Simulation summary

| formula | symmetry | case | lab value | functional | result |
|---|---|---|---|---|---|
| delafossite AgInO2 | R-3m | - | - | DFT (r2SCAN) | density 7.17 g/cm³; cohesive energy 3.98 eV/atom |
| orthorhombic OsPV | Pnma, orthorhombic | - | - | DFT (r2SCAN) | density 11.16 g/cm³; energy above competing phases -9 meV/atom; cohesive energy 6.02 eV/atom; states at Fermi level 0.18 per eV per atom |
| orthorhombic CuRb2S4V | Fddd, orthorhombic | - | - | DFT (r2SCAN) | density 3.19 g/cm³; energy above competing phases -24 meV/atom; cohesive energy 3.95 eV/atom |
| monoclinic BrH6ISi2 | P2_1, monoclinic | - | - | r2SCAN+D4 | density 2.41 g/cm³; energy above competing phases 1 meV/atom |
| orthorhombic InNbSn4Th3 | Cmcm, orthorhombic | - | - | DFT (r2SCAN) | density 9.51 g/cm³; cohesive energy 4.92 eV/atom; states at Fermi level 0.542 per eV per atom |
| monoclinic O6Sr2TlV | P2_1/c, monoclinic | - | - | DFT (r2SCAN) | density 6.67 g/cm³; energy above competing phases 151 meV/atom; cohesive energy 5.14 eV/atom |
| cubic LiO2Ru | Fd-3m, cubic | spin polarization neglected | - | DFT (r2SCAN) | density 6.43 g/cm³; cohesive energy 4.75 eV/atom; states at Fermi level 1.106 per eV per atom |
| CrFeAs | F-43m | - | - | DFT (r2SCAN) | density 6.67 g/cm³; energy above competing phases 225 meV/atom; cohesive energy 3.72 eV/atom; states at Fermi level 0.44 per eV per atom |
| hexagonal As2Co3Cr3Ga | P-62m, hexagonal | - | - | DFT (PBE) | density 7.80 g/cm³; energy above competing phases 58 meV/atom; cohesive energy 4.13 eV/atom; states at Fermi level 0.62 per eV per atom |
| orthorhombic CaGe | Cmcm, orthorhombic | - | - | DFT (r2SCAN) | density 3.80 g/cm³; energy above competing phases 18 meV/atom; cohesive energy 3.73 eV/atom; states at Fermi level 0.39 per eV per atom |
| hexagonal lithium orthomolybdate (Li2MoO4) | P6_3, hexagonal | - | Li2MoO4 (R-3): density 3.03 g/cm³ (single crystal) | DFT (PBE) | density 2.28 g/cm³; energy above competing phases 32 meV/atom; cohesive energy 5.32 eV/atom |
| DyAl3Ge3 | R3 | - | - | DFT (r2SCAN) | density 4.81 g/cm³; states at Fermi level 0.015 per eV per atom |
| monoclinic Cs2O13V5 | C2, monoclinic | - | Cs2O13V5 (tetragonal, I4mm): density 3.39 g/cm³ | r2SCAN+U | density 3.16 g/cm³; energy above competing phases 53 meV/atom |
| LaNi3Ga2 | P6/mmm | - | - | DFT (r2SCAN) | density 8.08 g/cm³; energy above competing phases 13 meV/atom; cohesive energy 4.43 eV/atom; states at Fermi level 0.54 per eV per atom |
| alpha-Ta2C | P-3m1 | - | density 15.1 g/cm³ (298 K); Ta2C (hexagonal): cohesive energy 8.58 eV per atom (atomization energy from thermochemical data at 298 K) | r2SCAN+rVV10 | density 15.09 g/cm³; energy above competing phases -106 meV/atom; cohesive energy 8.84 eV/atom; states at Fermi level 0.21 per eV per atom |
| Ti3VNi4Sn4 | P-43m | - | - | DFT (r2SCAN) | density 7.32 g/cm³; energy above competing phases 29 meV/atom; cohesive energy 4.65 eV/atom; states at Fermi level 0.23 per eV per atom |
| monoclinic Co2Fe2Li3O8 | C2/m, monoclinic | - | - | r2SCAN+U | density 4.89 g/cm³; energy above competing phases 116 meV/atom |
| orthorhombic anhydrous magnesium chloride (MgCl2) | Pnnm, orthorhombic | spin polarization neglected | MgCl2 (R-3m): density 2.316 g/cm³ (293 K), cohesive energy 246.88 kcal/mol (single crystal, atomization enthalpy at 298.15 K) | DFT (PBE) | density 2.34 g/cm³; cohesive energy 3.32 eV/atom |
| rhombohedral BaMo2O8Rb2 | R-3m, rhombohedral | - | - | DFT (r2SCAN) | density 4.41 g/cm³; cohesive energy 5.39 eV/atom |
| tetragonal caesium uranate (Cs2UO4) | I4/mmm, tetragonal | - | density 6.6 g/cm³ (tetragonal, 298 K) | r2SCAN+rVV10 | density 6.65 g/cm³; energy above competing phases -118 meV/atom; cohesive energy 5.59 eV/atom |
| rhombohedral Hf2N2Ta | R3m, rhombohedral | - | - | DFT (r2SCAN) | density 14.23 g/cm³; energy above competing phases 76 meV/atom; cohesive energy 7.51 eV/atom; states at Fermi level 0.34 per eV per atom |
| tetragonal F6Tl2W | I4/mmm, tetragonal | - | - | r2SCAN+rVV10 | density 7.59 g/cm³; energy above competing phases 24 meV/atom; cohesive energy 4.39 eV/atom |
| BaMn2As2 | P-3m1 | - | - | r2SCAN+rVV10 | density 5.34 g/cm³; energy above competing phases 92 meV/atom; cohesive energy 3.96 eV/atom |
| triclinic Fe2HgO6V | P-1, triclinic | - | - | r2SCAN+U | density 4.69 g/cm³; energy above competing phases 71 meV/atom |
| ZrC | P63/mmc | - | ZrC (B1, Fm-3m): cohesive energy 1530 kJ/mol, or 7.929 eV per atom; ZrC (fcc, Fm-3m): density 6.7 g/cm³ | DFT (PBE) | density 6.58 g/cm³; cohesive energy 7.72 eV/atom; states at Fermi level 0.16 per eV per atom |
| monoclinic Te4V5 | C2/m, monoclinic | - | - | DFT (r2SCAN) | density 6.29 g/cm³; energy above competing phases 27 meV/atom; cohesive energy 4.14 eV/atom; states at Fermi level 0.16 per eV per atom |
| cubic Rh16Si7Sn6 | Fm-3m, cubic | - | - | DFT (r2SCAN) | density 9.84 g/cm³; energy above competing phases 180 meV/atom; cohesive energy 5.33 eV/atom; states at Fermi level 0.38 per eV per atom |
| orthorhombic Al5Ta4W6 | Cmmm, orthorhombic | - | - | DFT (PBE) | density 13.51 g/cm³; energy above competing phases 62 meV/atom; cohesive energy 6.80 eV/atom; states at Fermi level 0.64 per eV per atom |
| orthorhombic BaMg5Sb4 | Pmmn, orthorhombic | - | - | r2SCAN+rVV10 | density 4.15 g/cm³; energy above competing phases 30 meV/atom; cohesive energy 2.94 eV/atom |
| Cr2VSe4 | C2/m | - | - | DFT (r2SCAN) | density 5.70 g/cm³; energy above competing phases -21 meV/atom; cohesive energy 4.03 eV/atom |
| tetragonal Lu3NSb | I4_1/amd, tetragonal | - | - | DFT (r2SCAN) | density 10.21 g/cm³; energy above competing phases 109 meV/atom; cohesive energy 5.28 eV/atom; states at Fermi level 0.57 per eV per atom |
| cubic PbS4Sr3 | Pm-3m, cubic | - | - | DFT (PBE) | density 4.50 g/cm³; energy above competing phases -10 meV/atom; cohesive energy 4.27 eV/atom |